DFT results

wurtzite gallium nitride, iron at the gallium position paired with interstitial hydrogen, total magnetization (μB): 5 for q = +1, 4 for q = 0, metastable minimum for q = 0; DD-r²SCAN (remark: a lower electronic state was found; such barriers missed their lab check, and real ones can be far lower); Marcus electron-capture barrier, q = +1: 0.31 eV; classical barrier for hole capture at charge state 0 (configuration-coordinate diagram): 0.88 eV; Marcus hole-capture barrier, q = 0: 0.27 eV
β-Ga2O3 [C2/m], S on O's site next to a vacancy of Ga, on the Ga site with 4 O neighbours at a mean 1.84 Å and the O site with 3 Ga neighbours at a mean 1.91 Å, net spin 0 μB at charge -1 and 1 μB at charge -2, in a metastable form at charge -1; HISS (remark: the same atoms are lower as another defect; a lower electronic state was found; one charge is never the lowest (negative U); one vibration describes it poorly; from an extrapolated curve; such barriers missed their lab check, and real ones can be far lower); Marcus electron-capture barrier, q = -1: 0.09 eV
hexagonal lanthanum oxide [P-3m1], cobalt at the lanthanum position, spin magnetic moments of 4 and 3 μB in charge states 0 and -1, respectively; HSE06 hybrid DFT (remark: the host also self-traps holes; such barriers missed their lab check, and real ones can be far lower); Marcus hole-capture barrier, q = -1: 0.13 eV
ordered Hf0.5Zr0.5O2 [Pc], strontium at the hafnium position, spin magnetic moments of 1 and 0 μB in charge states -1 and -2, respectively; DD-r²SCAN (remark: one charge is never the lowest (negative U); from an extrapolated curve; such barriers missed their lab check, and real ones can be far lower); Marcus electron-capture barrier, q = -1: 1.92 eV
4H-SiC [P63mc], P on C's site next to interstitial C, on the quasi-cubic site of C, net spin 1 μB at charge +2 and 0 μB at charge +1, in a metastable form at charge +1; HSE06 hybrid DFT (remark: the pair isn't bound at some charges; other motions may carry the capture; such barriers missed their lab check, and real ones can be far lower); Marcus electron-capture barrier, q = +2: 0.95 eV
zinc-blende GaP [F-43m], Pt on Ga's site, net spin 0 μB at charge -1 and 1 μB at charge -2; HSE06 hybrid DFT (remark: the spin is unsure; a lower electronic state was found; other motions may carry the capture; the carrier changes its orbital on the way; such barriers missed their lab check, and real ones can be far lower); Marcus hole-capture barrier, q = -2: 1.50 eV
alpha-quartz silica, carbon at the oxygen position paired with interstitial lithium, total magnetization (μB): 1 for q = +2, 2 for q = +1, metastable minimum for q = +1; DD-r²SCAN (remark: one charge is never the lowest (negative U); the pair isn't bound at some charges; other motions may carry the capture; one vibration describes it poorly; the carrier changes its orbital on the way; such barriers missed their lab check, and real ones can be far lower); Marcus hole-capture barrier, q = +1: 0.46 eV
cubic indium phosphide [F-43m], germanium at the phosphorus position, spin magnetic moments of 1 and 0 μB in charge states 0 and -1, respectively; r2SCAN meta-GGA (remark: from an extrapolated curve; such barriers missed their lab check, and real ones can be far lower); Marcus electron-capture barrier, q = 0: 1.87 eV; classical barrier for hole capture at charge state -1 (configuration-coordinate diagram): 0.03 eV; Marcus hole-capture barrier, q = -1: 0.01 eV